Formula & Symmetry & System & Theory & Result \\
\hline
orthorhombic BNbPt & Cmcm, no. 63 & neutral Nb vacancy (V_Nb), 30-atom cell & DFT (PBEsol) & density of states N(E) averaged over approximately EF ± 0.4 eV 0.470 states/eV per atom \\
monoclinic ordered Sn0.4Ge0.6 & Cm, no. 8 & neutral O interstitial (O_i), 30-atom cell & OFR2 & density of states N(E) averaged over approximately EF ± 0.4 eV 0.081 states/eV per atom \\
trigonal Co3GeMn2 & P-3m1, no. 164 & - & DFT (r2SCAN) & density of states N(E) averaged over approximately EF ± 0.4 eV 0.505 states/eV per atom; degree of spin polarisation around EF 59.86 %; largest single-site spin moment (m_max) 3.232 μ_B \\
orthorhombic Cu21GeSi2 & Immm, no. 71 & - & DFT (r2SCAN) & density of states N(E) averaged over approximately EF ± 0.4 eV 0.268 states/eV per atom; mixing enthalpy with respect to Fm-3m Cu7Si and Fm-3m Cu7Ge -0.721 meV atom⁻¹ \\